Computed values

reaction of TiHF$_3$ with H$_2$ to form TiH$_2$F$_2$ and HF in the gas phase by ωB97X-D3(BJ) -> Ti-F distance (reacting bond in the first reactant) 1.75 Å, Ti-F Mayer bond order (reacting bond in the first reactant) 0.98, Hirshfeld charge on the Ti in the first reactant 0.75 e, H-H distance (reacting bond in the second reactant) 0.76 Å, H-H Mayer bond order (reacting bond in the second reactant) 1.00